{"formula": "YCu4Ga6", "sg": "No. 187", "case": "germanium-on-gallium substitution (Ge_{Ga}) (12-fold site), sublattice concentration 1/18", "xc": "LDA", "density of states within about 0.4 eV of the Fermi level [states/eV per atom]": 0.326}